Calculated properties

r2SCAN run on rhombohedral TlInO3 (#148) finished: ρ_calc = 9.00 g/cm3, energy above the convex hull of competing phases = 25 meV/atom, cohesion energy = 3.89 eV atom⁻¹
PBEsol run on monoclinic ZrTaCo2(21-1) surface (#11), non-spin-polarized finished: WF = 4.3 eV
AFQMC on cohesion (with the RPA's size correction) run on tetragonal BeAl2SiP4 (#82) finished: AFQMC atomization energy per atom = 4.28 eV atom⁻¹, correlation share of E_coh = 39 %
r2SCAN run on MgCrN2 (R-3m) finished: largest site-resolved magnetic moment = 1.89 Bohr magnetons, magnetization = 0.63 T, absolute DOS spin polarization at E_F = 100 %, energy advantage of parallel spin alignment over the best alternative arrangement = 10 meV per magnetic atom
r2SCAN run on monoclinic ScZr3N5 (#12) finished: E_form = -1.9 eV atom⁻¹
r2SCAN+rVV10 run on orthorhombic YCuAu2 (#59) finished: ρ_calc = 12.33 g/cm3, energy above the convex hull of competing phases = 124 meV/atom, cohesion energy = 4.58 eV atom⁻¹, total DOS at the Fermi energy = 0.36 per eV per atom
r2SCAN run on tetragonal WBeB (#109) finished: E_form = -0.3 eV atom⁻¹
DD-r2SCANH with spin-orbit coupling run on cubic BaO (baria) (#220) finished: difference between the lowest direct and fundamental band gaps (E_dir − E_g) in DD-r2SCANH = 0.00 eV